Computed values

Zr8C5 (R-3m) / DFT-r2SCAN / mean interband ε2 from 800 to 2500 nm 28
CrIr4CuGa2 (P4/mmm) / DFT-r2SCAN / magnetic moment 0.00 μB/atom
C10H10LiNO3 (C2) / DFT-HSE06 / theoretical least direct gap 2.98 eV / theoretical band gap with spin-orbit coupling 2.97 eV
RhRbCs$_{2}$F$_{6}$ (Fm$\bar{3}$m) / DFT-r2SCAN / electron effective mass 3.50 m_e